Computed values

Compound  Space group  System  Method  Calculated bandgap [eV]
orthorhombic Pb3SnTi2O9  Pmm2  (010) plane strained biaxially by +3.6%  r²SCAN0  4.14